Computed values

According to HSE06, Ca2Pd3AuGa4 (#115) has a N(E) within ~0.4 eV of EF of 0.434 states/eV per atom.

At the PBEsol level, K_Sr in SrY2Al9 (#166) (1 out of 4) shows a ΔE_sub of 1.4 eV.